First-principles data

[the study of doping limits (r2SCAN, against HSE06's band edges)] half-Heusler hafnium nickel stannide: n-type doping limit below the conduction-band bottom = -1.01 eV, p-type doping limit above the valence-band top = -0.64 eV